Calculated properties

AgPd2Si4 (R-3m, rhombohedral) by r²SCAN => density 6.18 g/cm³
CsNbS4Sr (P21/m, monoclinic) by r2SCAN+rVV10 (remark: elastically unstable) => density 3.39 g/cm³